| formula | symmetry | case | functional | volume [Å³/atom] |
|---|---|---|---|---|
| monoclinic La1 Sb2 Se2 Y3 | Pm | (100) biaxial strain, ε = -1% | PET-OMAD-S (machine-learned potential) | 27 |
| rhombohedral Cl6 Ge1 K2 Zn1 | R3 | (10-10) biaxial strain, ε = +1.5% | r2SCAN meta-GGA | 32 |